Relaxed structures from a DFT study of interstitial N at the threading edge (a-type) dislocation in GaN (P63mc)

They can include metastable forms and reference structures, such as a clean host or a free molecule. Learned potentials proposed many of the starting structures, and made any amorphous part.

The defect in the perfect supercell (Ga336N337, charge +3, net moment 1.6 μB), relaxed in r2SCAN:
673
Lattice="17.5099 -19.2996 0 20.6935 19.2996 0 0 0 10.3674" pbc="T T T"
Ga 22.348 -14.693 0
Ga 11.127 -11.939 0.004
Ga 14.28 -11.877 0.01
Ga 17.516 -11.896 0.019
Ga 20.756 -11.855 0.005
Ga 23.9 -11.932 0
Ga 12.719 -9.164 0.002
Ga 15.916 -9.159 0.006
Ga 19.108 -9.156 0.004
Ga 22.309 -9.153 0
Ga 3.192 1.835 0.007
Ga 31.823 1.827 0.002
Ga 35 1.821 0.013
Ga 30.228 4.595 0
Ga 33.373 4.598 0.007
Ga 17.487 -17.88 0.096
Ga 19.404 -14.463 0.134
Ga 15.633 -14.507 0.17
N 9.551 -9.19 1.949
N 25.473 -9.186 1.948
N 7.959 -6.435 1.946
N 11.14 -6.429 1.948
N 20.697 -6.424 1.95
N 23.883 -6.425 1.948
N 27.064 -6.432 1.946
N 30.245 -6.438 1.945
N 6.366 -3.68 1.946
N 9.549 -3.675 1.946
N 12.732 -3.672 1.947
N 15.917 -3.671 1.948
N 19.103 -3.67 1.948
N 22.288 -3.671 1.947
N 25.473 -3.673 1.946
N 28.655 -3.678 1.946
N 31.836 -3.684 1.946
N 1.592 -0.936 1.942
N 4.773 -0.923 1.948
N 7.957 -0.919 1.947
N 11.14 -0.918 1.946
N 14.325 -0.917 1.946
N 17.51 -0.916 1.946
N 20.695 -0.916 1.946
N 23.88 -0.917 1.946
N 27.063 -0.919 1.946
N 30.245 -0.923 1.948
N 33.427 -0.928 1.949
N 36.607 -0.941 1.943
N 9.549 1.838 1.947
N 12.732 1.838 1.946
N 15.917 1.838 1.945
N 19.102 1.837 1.945
N 22.287 1.837 1.945
N 25.471 1.837 1.946
N 28.654 1.837 1.948
N 7.962 4.598 1.949
N 11.143 4.595 1.946
N 14.326 4.593 1.945
N 17.51 4.591 1.945
N 20.695 4.591 1.945
N 23.879 4.592 1.945
N 27.062 4.593 1.947
N 12.735 7.349 1.945
N 15.918 7.346 1.944
N 19.103 7.345 1.944
N 22.287 7.345 1.944
N 25.471 7.347 1.946
N 9.553 7.353 1.947
N 28.654 7.35 1.949
N 11.144 10.108 1.946
N 14.326 10.102 1.945
N 17.51 10.099 1.944
N 20.695 10.099 1.944
N 23.879 10.101 1.944
N 27.062 10.104 1.946
N 15.917 12.854 1.944
N 19.102 12.853 1.944
N 22.286 12.854 1.944
N 25.47 12.858 1.945
N 17.508 15.606 1.946
N 20.693 15.607 1.945
N 23.878 15.611 1.945
N 17.503 -17.479 1.955
N 15.88 -14.681 2.046
N 19.127 -14.68 2.01
N 22.292 -14.699 1.951
N 11.143 -11.946 1.956
N 14.321 -11.935 1.961
N 17.509 -11.934 1.966
N 20.703 -11.93 1.956
N 23.882 -11.941 1.952
N 12.73 -9.182 1.954
N 15.916 -9.18 1.958
N 19.106 -9.179 1.956
N 22.294 -9.177 1.952
N 14.325 -6.426 1.95
N 17.51 -6.425 1.951
N 3.184 1.838 1.951
N 6.366 1.839 1.951
N 31.835 1.836 1.954
N 35.013 1.835 1.957
N 30.243 4.595 1.952
N 33.421 4.596 1.958
Ga 14.276 -15.646 2.633
Ga 17.506 -15.618 2.586
Ga 20.738 -15.64 2.615
Ga 12.723 -12.859 2.602
Ga 22.301 -12.854 2.597
Ga 15.911 -12.806 2.639
Ga 19.11 -12.802 2.627
Ga 11.138 -10.103 2.593
Ga 14.318 -10.083 2.601
Ga 17.511 -10.075 2.601
Ga 20.705 -10.078 2.599
Ga 23.886 -10.098 2.591
Ga 27.065 -10.107 2.587
Ga 9.55 -7.35 2.587
Ga 28.654 -7.354 2.585
Ga 12.731 -7.339 2.591
Ga 15.917 -7.333 2.593
Ga 19.105 -7.331 2.592
Ga 22.292 -7.334 2.59
Ga 25.473 -7.346 2.587
Ga 4.782 -4.609 2.585
Ga 7.961 -4.598 2.585
Ga 11.141 -4.59 2.587
Ga 14.325 -4.585 2.588
Ga 17.51 -4.582 2.588
Ga 20.696 -4.583 2.587
Ga 23.881 -4.586 2.587
Ga 27.062 -4.594 2.585
Ga 30.242 -4.602 2.585
Ga 3.196 -1.862 2.589
Ga 31.827 -1.851 2.587
Ga 35.004 -1.867 2.59
Ga 6.374 -1.847 2.586
Ga 9.553 -1.839 2.586
Ga 12.734 -1.834 2.586
Ga 15.917 -1.831 2.586
Ga 19.102 -1.831 2.586
Ga 22.287 -1.832 2.586
Ga 25.47 -1.835 2.586
Ga 28.65 -1.842 2.586
Ga 1.626 0.887 2.593
Ga 4.792 0.906 2.591
Ga 7.966 0.915 2.588
Ga 11.144 0.919 2.586
Ga 14.326 0.921 2.585
Ga 17.51 0.922 2.585
Ga 20.695 0.922 2.585
Ga 23.878 0.921 2.585
Ga 27.059 0.918 2.586
Ga 30.236 0.912 2.59
Ga 33.407 0.901 2.595
Ga 36.569 0.882 2.598
Ga 6.385 3.675 2.594
Ga 9.558 3.675 2.587
Ga 12.736 3.675 2.585
Ga 15.918 3.676 2.585
Ga 19.102 3.676 2.584
Ga 22.287 3.675 2.584
Ga 25.468 3.674 2.586
Ga 28.646 3.673 2.589
Ga 31.818 3.671 2.598
Ga 7.968 6.437 2.59
Ga 11.146 6.432 2.586
Ga 14.327 6.43 2.584
Ga 17.51 6.429 2.584
Ga 20.695 6.429 2.584
Ga 23.878 6.429 2.584
Ga 27.06 6.431 2.587
Ga 30.239 6.434 2.592
Ga 12.735 9.186 2.585
Ga 15.918 9.183 2.584
Ga 19.102 9.181 2.583
Ga 22.287 9.182 2.583
Ga 25.47 9.184 2.585
Ga 28.652 9.189 2.588
Ga 14.324 11.938 2.584
Ga 17.508 11.934 2.583
Ga 20.694 11.933 2.583
Ga 23.88 11.935 2.584
Ga 27.063 11.941 2.585
Ga 15.911 14.686 2.585
Ga 19.099 14.683 2.585
Ga 22.288 14.685 2.584
Ga 20.692 17.433 2.588
N 22.288 -12.864 4.548
N 11.145 -10.109 4.545
N 20.698 -10.095 4.548
N 23.879 -10.105 4.542
N 27.061 -10.11 4.539
N 9.553 -7.353 4.54
N 28.652 -7.355 4.537
N 12.735 -7.346 4.543
N 15.919 -7.344 4.545
N 19.103 -7.342 4.544
N 22.288 -7.342 4.541
N 25.47 -7.35 4.539
N 4.78 -4.605 4.537
N 7.96 -4.598 4.538
N 11.142 -4.593 4.539
N 14.326 -4.59 4.54
N 17.51 -4.587 4.541
N 20.695 -4.587 4.54
N 23.879 -4.589 4.539
N 27.061 -4.595 4.538
N 30.243 -4.601 4.537
N 3.19 -1.853 4.539
N 35.012 -1.856 4.54
N 6.368 -1.842 4.538
N 9.55 -1.838 4.538
N 12.733 -1.835 4.538
N 15.917 -1.833 4.538
N 19.102 -1.833 4.538
N 22.287 -1.834 4.538
N 25.47 -1.836 4.538
N 28.653 -1.841 4.538
N 31.834 -1.846 4.539
N 1.612 0.894 4.529
N 4.776 0.915 4.543
N 7.958 0.917 4.54
N 11.141 0.919 4.538
N 14.325 0.921 4.538
N 17.51 0.921 4.537
N 20.695 0.921 4.537
N 23.879 0.92 4.537
N 27.062 0.918 4.539
N 30.244 0.914 4.542
N 33.425 0.91 4.547
N 36.588 0.891 4.532
N 6.371 3.675 4.545
N 9.552 3.675 4.539
N 12.734 3.675 4.538
N 15.918 3.675 4.537
N 19.102 3.675 4.537
N 22.287 3.675 4.537
N 25.471 3.674 4.538
N 28.654 3.673 4.541
N 31.835 3.672 4.55
N 7.96 6.434 4.542
N 11.142 6.431 4.538
N 14.325 6.43 4.537
N 17.51 6.429 4.536
N 20.695 6.429 4.536
N 23.88 6.429 4.537
N 27.064 6.43 4.539
N 30.247 6.431 4.544
N 12.733 9.186 4.537
N 15.917 9.183 4.536
N 19.102 9.182 4.536
N 22.288 9.183 4.536
N 25.472 9.184 4.537
N 28.656 9.187 4.54
N 14.324 11.939 4.536
N 17.509 11.937 4.536
N 20.695 11.937 4.536
N 23.88 11.939 4.536
N 27.064 11.941 4.537
N 15.913 14.691 4.537
N 19.101 14.691 4.536
N 22.287 14.692 4.536
N 20.693 17.447 4.538
N 14.309 -15.637 4.569
N 17.514 -15.633 4.558
N 20.713 -15.632 4.553
N 12.738 -12.868 4.554
N 15.919 -12.844 4.573
N 19.106 -12.839 4.561
N 14.326 -10.101 4.552
N 17.512 -10.099 4.553
Ga 17.508 -17.534 5.093
Ga 15.88 -14.684 5.138
Ga 19.147 -14.676 5.129
Ga 22.31 -14.696 5.191
Ga 11.135 -11.942 5.186
Ga 14.308 -11.926 5.2
Ga 17.512 -11.919 5.206
Ga 20.718 -11.921 5.192
Ga 23.89 -11.938 5.182
Ga 9.548 -9.189 5.18
Ga 12.727 -9.178 5.184
Ga 15.916 -9.172 5.188
Ga 19.107 -9.17 5.187
Ga 22.297 -9.173 5.182
Ga 25.475 -9.185 5.179
Ga 7.96 -6.436 5.177
Ga 11.14 -6.428 5.179
Ga 14.324 -6.422 5.181
Ga 17.51 -6.42 5.182
Ga 20.697 -6.42 5.181
Ga 23.883 -6.424 5.179
Ga 27.063 -6.432 5.177
Ga 30.244 -6.44 5.176
Ga 6.371 -3.684 5.177
Ga 9.551 -3.676 5.178
Ga 12.733 -3.672 5.178
Ga 15.917 -3.669 5.179
Ga 19.103 -3.668 5.179
Ga 22.287 -3.67 5.178
Ga 25.471 -3.673 5.177
Ga 28.652 -3.68 5.177
Ga 31.832 -3.688 5.177
Ga 1.599 -0.956 5.176
Ga 36.602 -0.96 5.177
Ga 4.783 -0.931 5.178
Ga 7.963 -0.923 5.178
Ga 11.143 -0.919 5.177
Ga 14.326 -0.917 5.177
Ga 17.51 -0.916 5.177
Ga 20.694 -0.916 5.177
Ga 23.878 -0.917 5.177
Ga 27.06 -0.92 5.178
Ga 30.24 -0.926 5.179
Ga 33.419 -0.936 5.181
Ga 3.197 1.825 5.188
Ga 6.376 1.834 5.181
Ga 9.554 1.837 5.178
Ga 12.735 1.837 5.177
Ga 15.918 1.837 5.177
Ga 19.102 1.837 5.176
Ga 22.286 1.837 5.176
Ga 25.469 1.836 5.177
Ga 28.649 1.835 5.18
Ga 31.826 1.831 5.184
Ga 35.003 1.82 5.195
Ga 7.971 4.598 5.18
Ga 11.146 4.594 5.178
Ga 14.327 4.592 5.176
Ga 17.51 4.591 5.176
Ga 20.695 4.591 5.176
Ga 23.878 4.591 5.176
Ga 27.059 4.593 5.178
Ga 30.235 4.595 5.183
Ga 33.405 4.599 5.201
Ga 12.736 7.348 5.177
Ga 15.918 7.345 5.176
Ga 19.102 7.344 5.175
Ga 22.287 7.345 5.176
Ga 25.47 7.347 5.177
Ga 9.556 7.354 5.179
Ga 28.65 7.351 5.18
Ga 11.145 10.107 5.177
Ga 14.326 10.101 5.176
Ga 17.51 10.097 5.175
Ga 20.695 10.097 5.175
Ga 23.879 10.099 5.176
Ga 27.062 10.104 5.177
Ga 19.101 12.848 5.175
Ga 22.287 12.849 5.175
Ga 15.915 12.851 5.175
Ga 25.472 12.854 5.176
Ga 17.504 15.597 5.175
Ga 20.694 15.597 5.175
Ga 23.883 15.601 5.175
N 17.506 -17.546 7.049
N 15.918 -14.705 7.125
N 19.123 -14.687 7.11
N 22.286 -14.7 7.145
N 11.145 -11.948 7.139
N 20.703 -11.935 7.142
N 23.882 -11.942 7.135
N 9.552 -9.191 7.133
N 12.733 -9.186 7.136
N 15.919 -9.183 7.14
N 19.104 -9.181 7.139
N 22.293 -9.179 7.133
N 25.473 -9.186 7.132
N 7.959 -6.435 7.13
N 11.141 -6.43 7.132
N 14.325 -6.427 7.134
N 17.51 -6.425 7.135
N 20.696 -6.425 7.133
N 23.882 -6.426 7.131
N 27.064 -6.432 7.13
N 30.245 -6.438 7.129
N 6.367 -3.679 7.13
N 9.549 -3.675 7.13
N 12.733 -3.673 7.131
N 15.917 -3.671 7.131
N 19.103 -3.67 7.131
N 22.288 -3.671 7.13
N 25.473 -3.673 7.129
N 28.655 -3.678 7.129
N 31.836 -3.683 7.13
N 1.594 -0.944 7.13
N 4.774 -0.922 7.132
N 7.957 -0.92 7.13
N 11.14 -0.918 7.13
N 14.325 -0.917 7.13
N 17.51 -0.916 7.13
N 20.695 -0.916 7.129
N 23.88 -0.917 7.129
N 27.064 -0.919 7.13
N 30.246 -0.922 7.131
N 33.427 -0.926 7.133
N 36.606 -0.949 7.129
N 3.175 1.838 7.146
N 6.363 1.837 7.134
N 9.548 1.838 7.131
N 12.732 1.838 7.13
N 15.917 1.838 7.129
N 19.102 1.837 7.129
N 22.287 1.837 7.129
N 25.472 1.837 7.13
N 28.656 1.836 7.132
N 31.839 1.834 7.137
N 7.961 4.597 7.133
N 11.143 4.594 7.13
N 14.326 4.592 7.129
N 17.51 4.591 7.128
N 20.695 4.591 7.128
N 23.88 4.592 7.129
N 27.064 4.593 7.131
N 30.247 4.594 7.136
N 12.735 7.349 7.129
N 15.918 7.346 7.128
N 19.103 7.344 7.128
N 22.287 7.345 7.128
N 25.472 7.347 7.129
N 28.656 7.349 7.133
N 9.553 7.353 7.131
N 11.144 10.108 7.129
N 14.326 10.101 7.128
N 17.51 10.098 7.127
N 20.695 10.098 7.127
N 23.879 10.1 7.128
N 27.063 10.104 7.13
N 15.917 12.853 7.127
N 19.102 12.851 7.127
N 22.287 12.853 7.128
N 25.471 12.856 7.128
N 17.507 15.603 7.127
N 20.694 15.604 7.128
N 23.879 15.607 7.127
N 14.328 -11.946 7.152
N 17.512 -11.94 7.159
N 35.024 1.832 7.151
N 33.435 4.593 7.154
Ga 17.53 -15.678 7.315
Ga 1.604 0.882 7.748
Ga 14.322 -15.632 7.778
Ga 20.708 -15.624 7.771
Ga 12.727 -12.861 7.783
Ga 15.919 -12.85 7.775
Ga 22.3 -12.854 7.777
Ga 19.115 -12.834 7.769
Ga 11.139 -10.104 7.775
Ga 14.323 -10.09 7.774
Ga 17.512 -10.081 7.783
Ga 20.704 -10.081 7.771
Ga 23.885 -10.099 7.772
Ga 27.065 -10.107 7.77
Ga 9.55 -7.351 7.771
Ga 28.654 -7.354 7.768
Ga 12.732 -7.341 7.772
Ga 15.917 -7.335 7.775
Ga 19.104 -7.333 7.774
Ga 22.292 -7.335 7.771
Ga 25.473 -7.346 7.77
Ga 4.783 -4.611 7.766
Ga 7.961 -4.599 7.769
Ga 11.142 -4.591 7.77
Ga 14.325 -4.586 7.771
Ga 17.51 -4.583 7.771
Ga 20.696 -4.583 7.771
Ga 23.881 -4.586 7.769
Ga 27.062 -4.594 7.769
Ga 30.241 -4.602 7.768
Ga 3.197 -1.864 7.761
Ga 31.828 -1.85 7.77
Ga 35.003 -1.87 7.762
Ga 6.374 -1.846 7.769
Ga 9.553 -1.839 7.769
Ga 12.734 -1.834 7.769
Ga 15.917 -1.831 7.77
Ga 19.102 -1.831 7.769
Ga 22.287 -1.832 7.769
Ga 25.47 -1.835 7.769
Ga 28.65 -1.842 7.769
Ga 4.785 0.909 7.773
Ga 7.964 0.915 7.77
Ga 11.144 0.919 7.769
Ga 14.326 0.921 7.769
Ga 17.51 0.922 7.769
Ga 20.695 0.922 7.769
Ga 23.879 0.921 7.769
Ga 27.06 0.918 7.77
Ga 30.238 0.912 7.772
Ga 33.414 0.904 7.777
Ga 36.593 0.876 7.75
Ga 6.382 3.674 7.769
Ga 9.557 3.675 7.77
Ga 12.736 3.675 7.769
Ga 15.918 3.676 7.768
Ga 19.103 3.676 7.768
Ga 22.287 3.675 7.768
Ga 25.469 3.674 7.769
Ga 28.649 3.673 7.771
Ga 31.826 3.67 7.774
Ga 7.968 6.436 7.771
Ga 11.146 6.432 7.769
Ga 14.327 6.43 7.768
Ga 17.511 6.429 7.767
Ga 20.695 6.429 7.767
Ga 23.879 6.429 7.768
Ga 27.061 6.43 7.77
Ga 30.241 6.433 7.774
Ga 12.735 9.186 7.768
Ga 15.918 9.183 7.767
Ga 19.102 9.181 7.767
Ga 22.287 9.181 7.767
Ga 25.471 9.184 7.768
Ga 28.653 9.188 7.771
Ga 14.324 11.937 7.767
Ga 17.508 11.933 7.766
Ga 20.694 11.932 7.766
Ga 23.88 11.935 7.767
Ga 27.064 11.94 7.768
Ga 15.91 14.685 7.766
Ga 19.098 14.682 7.766
Ga 22.289 14.683 7.766
Ga 20.692 17.429 7.763
N 17.572 -16.096 9.382
N 14.327 -15.624 9.745
N 20.702 -15.609 9.736
N 12.735 -12.865 9.739
N 22.294 -12.856 9.733
N 15.903 -12.809 9.74
N 19.143 -12.765 9.729
N 11.144 -10.107 9.728
N 14.321 -10.075 9.728
N 17.511 -10.084 9.736
N 20.71 -10.056 9.724
N 23.881 -10.101 9.726
N 27.062 -10.109 9.722
N 9.552 -7.352 9.723
N 28.652 -7.355 9.721
N 12.732 -7.339 9.725
N 15.918 -7.336 9.727
N 19.103 -7.333 9.727
N 22.293 -7.329 9.723
N 25.471 -7.348 9.723
N 4.784 -4.61 9.719
N 7.961 -4.597 9.721
N 11.142 -4.59 9.722
N 14.326 -4.586 9.723
N 17.51 -4.583 9.724
N 20.695 -4.584 9.723
N 23.88 -4.585 9.722
N 27.061 -4.595 9.721
N 30.241 -4.601 9.721
N 3.206 -1.868 9.715
N 34.989 -1.88 9.716
N 6.369 -1.84 9.722
N 9.55 -1.837 9.722
N 12.733 -1.834 9.722
N 15.917 -1.832 9.722
N 19.102 -1.831 9.722
N 22.287 -1.832 9.721
N 25.471 -1.835 9.721
N 28.651 -1.841 9.722
N 31.83 -1.846 9.723
N 36.563 0.836 9.717
N 1.615 0.859 9.718
N 4.767 0.922 9.727
N 7.957 0.917 9.723
N 11.141 0.919 9.722
N 14.325 0.921 9.721
N 17.51 0.922 9.721
N 20.694 0.922 9.721
N 23.879 0.92 9.721
N 27.062 0.918 9.722
N 30.243 0.913 9.725
N 33.426 0.913 9.73
N 6.383 3.671 9.723
N 9.555 3.674 9.722
N 12.735 3.675 9.721
N 15.918 3.675 9.72
N 19.102 3.675 9.72
N 22.287 3.675 9.72
N 25.47 3.674 9.721
N 28.651 3.672 9.724
N 31.824 3.666 9.727
N 7.963 6.434 9.725
N 11.143 6.431 9.722
N 14.326 6.429 9.72
N 17.51 6.428 9.72
N 20.695 6.428 9.72
N 23.88 6.429 9.72
N 27.064 6.429 9.723
N 30.246 6.43 9.727
N 12.733 9.185 9.72
N 15.917 9.182 9.72
N 19.102 9.182 9.719
N 22.288 9.182 9.72
N 25.473 9.184 9.721
N 28.656 9.186 9.723
N 14.322 11.936 9.72
N 17.508 11.935 9.719
N 20.695 11.935 9.719
N 23.881 11.937 9.72
N 27.066 11.94 9.721
N 15.907 14.683 9.719
N 19.097 14.686 9.72
N 22.29 14.688 9.72
N 20.691 17.435 9.722
N 17.522 -15.119 10.06
Ga 9.546 -9.187 10.364
Ga 25.479 -9.182 10.363
Ga 7.959 -6.436 10.361
Ga 11.138 -6.424 10.363
Ga 14.323 -6.418 10.365
Ga 17.51 -6.414 10.366
Ga 20.699 -6.415 10.364
Ga 23.887 -6.417 10.363
Ga 27.064 -6.431 10.361
Ga 30.243 -6.44 10.36
Ga 6.372 -3.684 10.36
Ga 9.551 -3.675 10.361
Ga 12.733 -3.67 10.362
Ga 15.917 -3.666 10.362
Ga 19.103 -3.666 10.362
Ga 22.288 -3.667 10.362
Ga 25.472 -3.671 10.361
Ga 28.651 -3.68 10.361
Ga 31.83 -3.689 10.36
Ga 1.622 -1.016 10.363
Ga 36.57 -1.026 10.363
Ga 4.787 -0.928 10.363
Ga 7.964 -0.923 10.362
Ga 11.143 -0.918 10.361
Ga 14.325 -0.916 10.361
Ga 17.509 -0.915 10.361
Ga 20.694 -0.915 10.361
Ga 23.878 -0.917 10.361
Ga 27.06 -0.92 10.361
Ga 30.237 -0.927 10.363
Ga 33.412 -0.937 10.365
Ga 6.377 1.832 10.366
Ga 9.554 1.836 10.362
Ga 12.735 1.837 10.361
Ga 15.917 1.838 10.36
Ga 19.102 1.838 10.36
Ga 22.286 1.837 10.36
Ga 25.469 1.836 10.361
Ga 28.648 1.834 10.363
Ga 7.979 4.598 10.364
Ga 11.149 4.594 10.361
Ga 14.327 4.592 10.36
Ga 17.51 4.591 10.36
Ga 20.694 4.591 10.36
Ga 23.878 4.591 10.36
Ga 27.057 4.592 10.362
Ga 12.736 7.348 10.36
Ga 15.918 7.345 10.359
Ga 19.102 7.343 10.359
Ga 22.287 7.344 10.359
Ga 25.47 7.347 10.361
Ga 9.559 7.355 10.362
Ga 28.649 7.351 10.364
Ga 11.146 10.108 10.361
Ga 14.325 10.099 10.36
Ga 17.509 10.095 10.359
Ga 20.695 10.095 10.359
Ga 23.879 10.098 10.359
Ga 27.062 10.103 10.361
Ga 15.912 12.845 10.36
Ga 19.1 12.843 10.359
Ga 22.288 12.845 10.359
Ga 25.474 12.85 10.36
Ga 17.494 15.58 10.361
Ga 20.693 15.582 10.36
Ga 23.889 15.587 10.361
